Compound & Case & Method & Remark & E$_{ea}$ relative to the bulk conduction-band edge (positively polarised face) [eV] & EA (bulk band edge, negative polar face) [eV] \\
\hline
freestanding (101)-oriented Hf$_{0.5}$Zr$_{0.5}$O$_{2}$ thin film 8 cation layers thick, cut from the ferroelectric orthorhombic Pca2_1 phase & polar axis c, Hf and Zr in alternate planes, with 1 × (O replaced by 2 F) on each face per 37 Å² cell & one-shot HSE06 on r2SCAN+rVV10 orbitals and geometries & not checked against measurements; it may have no barrier to the lower form; only metastable; the k-mesh can miss a band edge & 2.53 & 4.39 \\